Pd$_9$Y$_2$Te (space group P4/mmm), Pt substitutional on Pd (Pt$_{Pd}$) (site 2 of 4), substituted fraction x = 1/36
functional: DFT-PBEsol
ΔE$_{sub}$: -0.20 eV

Ga$_3$ZnAu$_4$La$_2$ (space group P$\bar{4}$m2), Li substitutional on Ga (Li$_{Ga}$) (5-fold site), substituted fraction x = 1/12
functional: DFT-HSE06
remark: doubtful
ΔE$_{sub}$: 0.57 eV

A15 SnMo$_3$ (space group Pm$\bar{3}$n), Zr substitutional on Mo (Zr$_{Mo}$), substituted fraction x = 1/24
functional: SOGGA
ΔE$_{sub}$: -0.75 eV

SnSb$_2$Te$_4$ (space group R$\bar{3}$m), vanadium substitutional on Sb, substituted fraction x = 1/8
functional: rVV10
ΔE$_{sub}$: 0.14 eV